| Crystal | Space group | Case | Functional | Remark | Result |
|---|---|---|---|---|---|
| aqueous conversion of [Zr(C2H3O2)2(OH)3]⁻ (distorted pentagonal bipyramidal, singlet, ligand bound by 4 carboxyl O) to [Zr(C2H3O2)2(OH)3(H2O)]⁻ (octahedral, singlet, ligand bound by 2 carboxyl O) | - | balanced by liquid water; ligand, in any protonation state: acetate | LC-ωPBE-D3(BJ)/SMD//B3LYP-D4 with no outer waters | not checked against measurements | standard Gibbs free energy change at 25 °C 2.1 kJ mol⁻¹ |
| amorphous-phase InGaZnO4 | - | reaction In-O + HCl → In-Cl + H-O of one molecule with one In-O bond, one representative site: d(In–O) = 2.2 Å, attacked In neighbors 5 O, leaving O neighbors 2 Zn + 2 In, ∠In–O–X = 103°, 104°, 105° from this bond | r2SCAN+rVV10 | a learned potential made the glass; other bonds change too; the molecule falls apart with no barrier | ZPVE contribution to the reaction energy ΔE_r (w.r.t. the gas-phase reactant and guest-free glass) 0.17 eV |
| splitting of the Zr–N bond of Zr(OH)3-NHZr(OH)3 (a molecular model of the oxidised surface of zirconium nitride) on reaction with H3PO4 in water | - | explicit solvation by 3 further H2O, 1 mol dm⁻³ etchant, mechanism in which the metal first coordinates the new ligand | ωB97M-V/C-PCM//B3LYP-D4 | this method missed its lab check; the change with temperature is unreliable; the metal has fewer neighbors than in many solids, so may react far more easily than its film; the metal may hold too few waters; ωB97M-V's barriers on metals are below measured ones; forms with a further bridge, which can be much lower, were left out | log10 of the Eyring rate constant per bond (s⁻¹) at 80 °C and 1 M etchant 1.9; log10 of the Eyring rate constant per bond (s⁻¹) at 160 °C and 1 M etchant 4.0 |
| beta-Ga2O3 | C2/m | Hf on Ga's site next to Li on Ga's site, charge 0, spin 1/2, on the Ga site with 6 O at a mean 2.00 Å and the Ga site with 6 O at a mean 2.00 Å, about C1 symmetry, nucleus: Hf with 6 O at 1.93 to 2.23 Å, part of the defect, 4.73 Å from the atom with the most spin | PBEsol on HSE06 geometries | the isotropic part lacks core polarization | ¹⁷⁷Hf Fermi contact hyperfine interaction -0.26 MHz; axial part (A∥ − A_iso)/2 of the ¹⁷⁷Hf hyperfine tensor 0.11 MHz |
| vacancy–substitutional complex V_S–Si_W in a freestanding 2H-WS2 sheet | - | - | HSE06 | such sites, shapes and spins missed their lab check | total magnetic moment (spin only) in charge state -1 1 μB; d_NN(Si–S), q = -1 2.23 angstrom; net Bader charge of Si in the -1 charge state 2.32 e; total magnetic moment (spin only) in charge state -2 0.0 μB; d_NN(Si–S), q = -2 2.22 angstrom; net Bader charge of Si in the -2 charge state 2.33 e |
| adsorbed SiH3SiH2SiH2 on Si-terminated TaSi2(10-12) carrying 15.7 pre-adsorbed F per nm² | - | A = 1.53 nm² | rev-vdW-DF2 | the surface itself rearranges; the layer rearranges into a lower form than its reference; the layer has a lower arrangement that the search missed; the search may have missed a lower arrangement of the layer; may include a further rebuilding of the surface | minimum Si-Si bond length between adsorbate and surface 2.42 angstrom; internal Si-H bond length of the adsorbate 1.49 angstrom; silicon–silicon bond length in the adsorbate 2.35 angstrom |
| Nb monomer on Cu(100) | - | adsorption only, no surface reaction | RPBE | the same calculation in r2SCAN+rVV10 missed its lab check | adsorption energy relative to the isolated gas-phase atom (positive = exothermic) 3.22 eV |
| clean GaP(110) | - | etch step *GaF + HF(g) → *GaF-F + H (on 1 P) (HF splitting its H-F bond; once the site has reacted with 1 HF), cell area 1.25 nm² | RPBE//r2SCAN+rVV10 | not checked against measurements | ΔE‡ relative to the adsorbed state 1.35 eV; transition-state energy relative to the separated reactants 0.83 eV |